Simulation summary

* Al/Cu-terminated η2-CuAl(001) slab (axes b < c < a) with adsorbed OH, surface cell area 1.23 nm²: rev-vdW-DF2 (remark: not checked against measurements; the surface itself rearranges; lies above a mixture of thinner and denser layers in rev-vdW-DF2) average formation energy per adsorbate with respect to H2O and H2 gases, 2.4 adsorbates/nm² -1.48 eV